Q: What does r²SCAN give for an In atom (bonded to 6 O; 2.00 Å from the defect) at an O vacancy (charge +2; the missing O was bonded to 3 In and 1 Ga; nearest metals In at 2.0 Å, In at 2.0 Å, Ga at 2.2 Å, In at 2.6 Å and Ga at 3.7 Å) in amorphous indium-gallium oxide (3:1 In:Ga) (remark: such values missed their lab check, which had only other elements; a learned potential made the glass)?
A: The quadrupole coupling constant C_Q of ¹¹⁵In is -184 MHz and the quadrupole asymmetry parameter η is 0.71.

Task: estimate the LAK on r2SCAN geometries result for an In atom (bonded to 6 O; 2.60 Å from the defect) at interstitial H (charge -1; as a hydroxyl; nearest metals Zn at 2.6 Å, In at 2.6 Å, In at 2.7 Å, In at 2.8 Å and In at 2.8 Å) in amorphous indium-zinc oxide (5:1 In:Zn) (remark: such values missed their lab check, which had only other elements; a learned potential made the glass; it may ionize in a larger cell; metals trap two of the electrons, and in HSE06 such forms are almost never as stable as charge +1; includes a lasting rearrangement of the glass).
Answer: quadrupole coupling constant C_Q of ¹¹⁵In 168 MHz

Q: What does r²SCAN give for an In atom (bonded to 5 O; to 6 O without the defect; 2.80 Å from the defect) at interstitial H (charge +1; as a hydroxyl; nearest metals Zn at 2.5 Å, In at 2.8 Å, In at 2.9 Å, In at 2.9 Å and In at 3.0 Å) in amorphous In-Ga-Zn oxide (In:Ga:Zn = 10:1:1) (remark: such values missed their lab check, which had only other elements; a learned potential made the glass)?
A: The quadrupole coupling constant C_Q of ¹¹⁵In is 260 MHz and the quadrupole asymmetry parameter η is 0.71.

Q: What does HSE06 on r2SCAN geometries give for an In atom (neighbours O at 2.06, 2.15, 2.18 and 2.32 Å; H at 1.81 Å; nearest metal Zn at 3.10 Å; 1.81 Å from the defect) at an O vacancy with one H 2.5 Å away (charge -1; as H on metal; the missing O was bonded to 3 In; the metals nearest to the vacant site are In at 1.9 Å, In at 2.2 Å, In at 2.4 Å, In at 2.5 Å and Ga at 3.6 Å) in amorphous mixed oxide of indium, gallium and zinc in the atomic proportions 5:1:6 (remark: such values missed their lab check, which had only other elements; a learned potential made the glass; it may ionize in a larger cell; metals trap two of the electrons, and in HSE06 such forms are almost never as stable as charge +1; includes a lasting rearrangement of the glass)?
A: The quadrupole coupling constant C_Q of ¹¹⁵In is -199 MHz and the quadrupole asymmetry parameter η is 0.86.

Q: What does LAK on r2SCAN geometries give for an In atom (bonded to 5 O; to 6 O without the defect; 2.46 Å from the defect) at an O vacancy (charge +2; the missing O was bonded to 3 In and 1 Zn; nearest metals Zn at 1.8 Å, In at 2.5 Å, In at 2.7 Å, In at 2.7 Å and Zn at 3.0 Å) in amorphous In-Zn oxide (In:Zn = 1:1) (remark: such values missed their lab check, which had only other elements; a learned potential made the glass; includes a lasting rearrangement of the glass)?
A: The quadrupole coupling constant C_Q of ¹¹⁵In is 365 MHz.

Q: What does HSE06 on r2SCAN geometries give for an In atom (bonded to 6 O; 3.69 Å from the defect) at an O vacancy holding one H (charge -1; as H on metal; the missing O was bonded to 2 In and 1 Ga; nearest metals In at 2.0 Å, Ga at 2.2 Å, In at 2.3 Å, In at 3.4 Å and Ga at 3.6 Å) in amorphous mixed oxide of indium, gallium and zinc in the atomic proportions 3:1:1 (remark: such values missed their lab check, which had only other elements; a learned potential made the glass; metals trap two of the electrons, and in HSE06 such forms are almost never as stable as charge +1)?
A: The quadrupole coupling constant C_Q of ¹¹⁵In is -257 MHz.

Task: estimate the LAK on r2SCAN geometries result for an In atom (bonded to 6 O at 2.08 to 2.47 Å) in amorphous mixed oxide of indium, gallium and zinc in the atomic proportions 2:3:1 (undefected host, quenched structure no. 3) (remark: such values missed their lab check, which had only other elements; a learned potential made the glass).
Answer: quadrupole coupling constant C_Q of ¹¹⁵In -85 MHz

Task: estimate the HSE06 on r2SCAN geometries result for an In atom (bonded to 6 O; 3.48 Å from the defect) at interstitial H (charge +1; as a hydroxyl; nearest metals In at 2.6 Å, In at 2.6 Å, In at 2.9 Å, In at 3.4 Å and In at 3.5 Å) in amorphous In-Zn oxide (In:Zn = 2:1) (remark: such values missed their lab check, which had only other elements; a learned potential made the glass).
Answer: quadrupole coupling constant C_Q of ¹¹⁵In 159 MHz

Task: estimate the LAK on r2SCAN geometries result for an In atom (bonded to 6 O; to 5 O without the defect; 3.68 Å from the defect) at an O vacancy with one H 3.9 Å away (charge -1; as H on metal; the missing O was bonded to 1 In and 3 Zn; the metals nearest to the vacant site are In at 1.7 Å, Zn at 1.8 Å, In at 2.4 Å, In at 2.5 Å and Zn at 3.2 Å) in amorphous indium-zinc oxide (1:2 In:Zn) (remark: such values missed their lab check, which had only other elements; a learned potential made the glass; it may ionize in a larger cell; metals trap two of the electrons, and in HSE06 such forms are almost never as stable as charge +1; includes a lasting rearrangement of the glass).
Answer: quadrupole coupling constant C_Q of ¹¹⁵In -220 MHz

Task: estimate the LAK on r2SCAN geometries result for an In atom (bonded to 5 O at 2.10 to 2.18 Å) in a-InGaZnO₄ (cooling rate 3 K/ps) (undefected host, quenched structure no. 6) (remark: such values missed their lab check, which had only other elements; a learned potential made the glass).
Answer: quadrupole coupling constant C_Q of ¹¹⁵In 313 MHz

Task: estimate the LAK on r2SCAN geometries result for an In atom (bonded to 4 O; 3.35 Å from the defect) at an O vacancy holding one H (charge +1; as H on metal; the missing O was bonded to 2 In and 1 Zn; nearest metals Zn at 2.0 Å, In at 2.1 Å, In at 2.5 Å, Zn at 2.8 Å and Zn at 3.2 Å) in amorphous indium-zinc oxide (1:5 In:Zn) (remark: such values missed their lab check, which had only other elements; a learned potential made the glass).
Answer: quadrupole coupling constant C_Q of ¹¹⁵In 197 MHz

Q: What does HSE06 on r2SCAN geometries give for an In atom (with a share of the trapped electrons; neighbours O at 2.07, 2.12, 2.27 and 2.43 Å; nearest metal Zn at 2.56 Å; 2.67 Å from the defect) at interstitial H (charge -1; as a hydroxyl; nearest metals Zn at 2.4 Å, Zn at 2.5 Å, In at 2.7 Å, In at 2.9 Å and In at 3.0 Å) in amorphous mixed oxide of indium, gallium and zinc in the atomic proportions 2:1:2 (remark: such values missed their lab check, which had only other elements; a learned potential made the glass; it may ionize in a larger cell; metals trap two of the electrons, and in HSE06 such forms are almost never as stable as charge +1; includes a lasting rearrangement of the glass; the sign means little, as η is near 1)?
A: The quadrupole coupling constant C_Q of ¹¹⁵In is -332 MHz and the quadrupole asymmetry parameter η is 0.91.

Q: What does r2SCAN with semicore states give for an In atom (bonded to 5 O at 2.10 to 2.28 Å) in amorphous mixed oxide of indium, gallium and zinc in the atomic proportions 2:1:3 (undefected host, quenched structure no. 4) (remark: such values missed their lab check, which had only other elements; a learned potential made the glass)?
A: The quadrupole coupling constant C_Q of ¹¹⁵In is 303 MHz.

Task: estimate the r2SCAN with semicore states result for an In atom (bonded to 6 O at 2.10 to 2.28 Å) in amorphous mixed oxide of indium, gallium and zinc in the atomic proportions 4:1:1 (undefected host, quenched structure no. 5) (remark: such values missed their lab check, which had only other elements; a learned potential made the glass).
Answer: quadrupole coupling constant C_Q of ¹¹⁵In -221 MHz

Task: estimate the LAK on r2SCAN geometries result for an In atom (neighbours O at 2.07, 2.11, 2.30, 2.30 and 2.55 Å; H at 1.76 Å; nearest metal In at 3.03 Å; 1.76 Å from the defect) at an O vacancy holding one H (charge -1; as H on metal; the missing O was bonded to 2 In and 1 Ga; nearest metals In at 1.6 Å, Ga at 1.8 Å, In at 2.2 Å, In at 3.5 Å and In at 3.5 Å) in amorphous indium-gallium oxide (2:1 In:Ga) (remark: such values missed their lab check, which had only other elements; a learned potential made the glass; it may ionize in a larger cell; metals trap two of the electrons, and in HSE06 such forms are almost never as stable as charge +1).
Answer: quadrupole coupling constant C_Q of ¹¹⁵In -434 MHz and quadrupole asymmetry parameter η 0.68

Task: estimate the LAK on r2SCAN geometries result for an In atom (bonded to 5 O; 2.46 Å from the defect) at interstitial H (charge -1; as H on metal; nearest metals In at 1.8 Å, In at 2.2 Å, In at 2.5 Å, Ga at 3.0 Å and Ga at 3.2 Å) in amorphous indium-gallium oxide (1:1 In:Ga) (remark: such values missed their lab check, which had only other elements; a learned potential made the glass; usually not the lowest form at this charge).
Answer: quadrupole coupling constant C_Q of ¹¹⁵In -249 MHz

Task: estimate the HSE06 on r2SCAN geometries result for an In atom (bonded to 6 O; 3.41 Å from the defect) at interstitial H (charge -1; as H on metal; nearest metals In at 1.9 Å, In at 2.1 Å, In at 2.9 Å, In at 3.3 Å and In at 3.4 Å) in In₂O₃ in the amorphous phase (remark: such values missed their lab check, which had only other elements; a learned potential made the glass; usually not the lowest form at this charge; the sign means little, as η is near 1).
Answer: quadrupole coupling constant C_Q of ¹¹⁵In -135 MHz

Task: estimate the HSE06 on r2SCAN geometries result for an In atom (bonded to 6 O; 3.84 Å from the defect) at an O vacancy holding one H (charge -1; as H on metal; the missing O was bonded to 2 In and 1 Ga; nearest metals Ga at 1.7 Å, In at 1.8 Å, In at 2.2 Å, Ga at 3.1 Å and Ga at 3.4 Å) in amorphous mixed oxide of indium, gallium and zinc in the atomic proportions 3:2:1 (remark: such values missed their lab check, which had only other elements; a learned potential made the glass; it may ionize in a larger cell; metals trap two of the electrons, and in HSE06 such forms are almost never as stable as charge +1).
Answer: quadrupole coupling constant C_Q of ¹¹⁵In -138 MHz

Q: What does LAK on r2SCAN geometries give for an In atom (bonded to 5 O; to 6 O without the defect; 2.49 Å from the defect) at an O vacancy (charge 0; the missing O was bonded to 1 In and 2 Ga; nearest metals Ga at 1.6 Å, Ga at 1.8 Å, In at 2.5 Å, Ga at 3.0 Å and Zn at 3.2 Å) in amorphous In-Ga-Zn oxide (In:Ga:Zn = 1:3:2) (remark: such values missed their lab check, which had only other elements; a learned potential made the glass)?
A: The quadrupole coupling constant C_Q of ¹¹⁵In is -369 MHz.

Task: estimate the r²SCAN result for an In atom (bonded to 5 O; 3.90 Å from the defect) at an O vacancy holding two H (charge +2; as one H on metal and a hydroxyl; the missing O was bonded to 2 In, 1 Ga and 1 Zn; nearest metals In at 2.2 Å, Zn at 2.2 Å, In at 2.3 Å, Ga at 2.3 Å and In at 3.4 Å) in amorphous mixed oxide of indium, gallium and zinc in the atomic proportions 5:1:3 (remark: such values missed their lab check, which had only other elements; a learned potential made the glass).
Answer: quadrupole coupling constant C_Q of ¹¹⁵In -155 MHz and quadrupole asymmetry parameter η 0.64

Task: estimate the LAK on r2SCAN geometries result for an In atom (bonded to 5 O at 2.07 to 2.23 Å) in amorphous indium-gallium oxide (1:2 In:Ga) (undefected host, quenched structure no. 4) (remark: such values missed their lab check, which had only other elements; a learned potential made the glass).
Answer: quadrupole coupling constant C_Q of ¹¹⁵In -203 MHz

Task: estimate the LAK on r2SCAN geometries result for an In atom (bonded to 6 O at 2.13 to 2.26 Å) in amorphous indium-zinc oxide (1:3 In:Zn) (undefected host, quenched structure no. 5) (remark: such values missed their lab check, which had only other elements; a learned potential made the glass).
Answer: quadrupole coupling constant C_Q of ¹¹⁵In -152 MHz

Task: estimate the r²SCAN result for an In atom (bonded to 5 O; 3.75 Å from the defect) at an O vacancy (charge 0; the missing O was bonded to 2 In and 1 Ga; nearest metals Zn at 1.5 Å, Ga at 1.8 Å, In at 2.2 Å, In at 2.4 Å and In at 3.7 Å) in amorphous mixed oxide of indium, gallium and zinc in the atomic proportions 1:2:1 (remark: such values missed their lab check, which had only other elements; a learned potential made the glass).
Answer: quadrupole coupling constant C_Q of ¹¹⁵In -181 MHz and quadrupole asymmetry parameter η 0.34

Q: What does HSE06 on r2SCAN geometries give for an In atom (bonded to 5 O; 3.94 Å from the defect) at an O vacancy holding two H (charge 0; as two H on metals; the missing O was bonded to 3 Ga; nearest metals Ga at 1.9 Å, Ga at 2.0 Å, Ga at 2.1 Å, Ga at 3.7 Å and Ga at 3.9 Å) in amorphous indium-gallium oxide (1:5 In:Ga) (remark: such values missed their lab check, which had only other elements; a learned potential made the glass)?
A: The quadrupole coupling constant C_Q of ¹¹⁵In is 107 MHz.